AgCuF4 in P21/c, sheet, 2 layers by PBE+D3(BJ) → CBM depth below vacuum 6.88 eV
In3PSb2 in Imm2, (010) surface, 13.4 Å film by LDA → CBM depth below vacuum 4.40 eV
ordered Sn0.5Si0.25Ge0.25Se2, two-dimensional crystal by RPBE+D3 → CBM depth below vacuum 5.25 eV
(100) columbite-type SnO2 surface, thickness t = 7.2 Å by PW91 → CBM depth below vacuum 6.70 eV; vs experimental value: SnO2 (P42/mnm): electron affinity = 4.8 eV
(11-20) ZnCdNF surface in P3m1, thickness t = 6.8 Å by PBEsol → CBM depth below vacuum 4.79 eV
GaAl2Sb3 in P3m1, (11-20) surface, 8.8 Å film by PBE → CBM depth below vacuum 4.00 eV
2H β-GaSe, two-dimensional crystal, 2-layer stack by rev-vdW-DF2 → CBM depth below vacuum 4.26 eV; vs experimental value: GaSe (phase not stated): electron affinity = 3.35 eV
ordered In0.5Ga0.5Se0.5Te0.5 in R3m, two-dimensional crystal, 2-layer stack by r2SCAN+D3(BJ) (remark: doubtful) → CBM depth below vacuum 4.44 eV
SnZrS4 in P2/m, two-dimensional crystal, 2-layer stack by r2SCAN+rVV10 → CBM depth below vacuum 6.36 eV
(001) MnNaF4 surface in P2_1/c, thickness t = 5.6 Å by PBE → CBM depth below vacuum 4.55 eV
ordered In0.5Ga0.5S in P3m1, two-dimensional crystal, 2-layer stack by PBE+D3(BJ) → CBM depth below vacuum 4.69 eV
Sn3Ge2Si in P3m1, (11-20) surface, 4.3 Å film, hydrogen-capped by PBEsol → CBM depth below vacuum 3.37 eV
diamond cubic Si in Fd-3m, (111) surface, 12.6 Å film, hydrogen-capped by SCAN → CBM depth below vacuum 3.72 eV
(100) β-AlGaO3 surface, thickness t = 11.8 Å by LAK → CBM depth below vacuum 3.43 eV
GaAl2As2Sb in P3m1, (11-20) surface, 8.3 Å film by PBEsol → CBM depth below vacuum 4.22 eV
(11-20) In4CdAs4S surface in R3m, thickness t = 8.7 Å by r2SCAN+D3(BJ) → CBM depth below vacuum 4.12 eV